r2SCAN meta-GGA gives Ni2SrSi(001) [Pmmn] (terminated by Sr over Ni2Si) a surface energy of 0.8 J/m². r²SCAN+rVV10 predicts that cubic PtBaAs(210) (terminated by Pt over Pt and BaAs) has a surface energy of 0.8 J/m². r2SCAN meta-GGA predicts that LiSr2AlC4N8(001) [C2/c] (terminated by half a plane of N over C) has a surface energy of 0.5 J/m². r2SCAN meta-GGA gives the (101) surface of Zr2Rh [I4/mcm] (ending in Zr over Rh) a surface energy of 1.8 J/m².